{"compound": "CaF2", "space_group": "Fm-3m", "system": "interstitial Ru", "method": "HSE06", "remark": "a lower state may be missing; less sure for a partly filled d or f shell; the host's gap may be too narrow; this method missed its lab check", "charge-state transition level (+2/+3) referenced to the VBM [eV]": 3.18, "charge-state transition level (+2/+3) under the CBM [eV]": 6.26, "charge-state transition level (+1/+2) referenced to the VBM [eV]": 4.19, "charge-state transition level (+1/+2) under the CBM [eV]": 5.25, "charge-state transition level (0/+1) referenced to the VBM [eV]": 7.45, "charge-state transition level (0/+1) under the CBM [eV]": 2.00}
{"compound": "rutile tin dioxide", "space_group": "P4_2/mnm", "system": "Pd_i", "method": "HSE06", "remark": "a lower state may be missing; less sure for a partly filled d or f shell; the host's gap may be too narrow; this method missed its lab check", "charge-state transition level (+3/+4) referenced to the VBM [eV]": 0.60, "charge-state transition level (+3/+4) under the CBM [eV]": 2.26, "charge-state transition level (+2/+3) referenced to the VBM [eV]": 1.19, "charge-state transition level (+2/+3) under the CBM [eV]": 1.67, "charge-state transition level (+1/+2) referenced to the VBM [eV]": 2.33, "charge-state transition level (+1/+2) under the CBM [eV]": 0.53}
{"compound": "rutile MgF2", "space_group": "P42/mnm", "system": "Cl on F's site", "method": "G0W0 from r2SCAN + r2SCAN relaxation energies", "remark": "an unsure finite-size correction; the carriers may be the host's own; a charge may not be stable; the host's gap may be too narrow; not converged with the cell's size; not checked against measurements", "charge-state transition level (+1/+2) referenced to the VBM [eV]": 2.14}
{"compound": "Ta3N5", "space_group": "Cmcm", "system": "Ti on Ta's site, on the 4c site with 6 N neighbours at a mean 2.08 Å", "method": "r2SCAN with HSE06 band edges", "remark": "less sure for a partly filled d or f shell; this method missed its lab check", "charge-state transition level (-1/+3) referenced to the VBM [eV]": 0.85, "charge-state transition level (-1/+3) under the CBM [eV]": 1.42}
{"compound": "beta-Si3N4", "space_group": "P63/m", "system": "Nb on Si's site, net spin 1 μB at charge -2 and 0 μB at charge -3", "method": "HISS", "remark": "one charge is never the lowest (negative U); this method missed its lab check", "charge-state transition level (-3/-2) referenced to the VBM [eV]": 6.55, "charge-state transition level (-3/-2) under the CBM [eV]": 0.07}
{"compound": "aluminum nitride", "system": "Ge_N, net spin moment: 2 μB for charge +3, 3 μB for charge +2", "method": "HSE06", "remark": "one charge is never the lowest (negative U)", "charge-state transition level (+2/+3) referenced to the VBM [eV]": 0.95, "charge-state transition level (+2/+3) under the CBM [eV]": 4.64}
{"compound": "GeSi3", "space_group": "P-4m2", "system": "Co on Si's site, an ordered alloy, on the 1c site with 4 Si neighbours at a mean 2.36 Å", "method": "HSE06", "remark": "less sure for a partly filled d or f shell; a charge may not be stable; this method missed its lab check", "charge-state transition level (0/+1) referenced to the VBM [eV]": 0.06, "charge-state transition level (0/+1) under the CBM [eV]": 0.87, "charge-state transition level (-2/-1) referenced to the VBM [eV]": 0.72, "charge-state transition level (-2/-1) under the CBM [eV]": 0.21}
{"compound": "substitutional defect (NH3)_S in an unsupported 2H-MoS2 monolayer", "method": "HSE06", "remark": "the same atoms are lower as another defect; such values missed their lab check", "charge-state transition level (0/+1) referenced to the VBM [eV]": 0.40, "charge-state transition level (0/+1) under the CBM [eV]": 1.82, "defect level ε(+1/0) with respect to the vacuum level [eV]": -5.97, "charge-state transition level (-1/0) referenced to the VBM [eV]": 1.93, "charge-state transition level (-1/0) under the CBM [eV]": 0.29, "defect level ε(0/-1) with respect to the vacuum level [eV]": -4.44}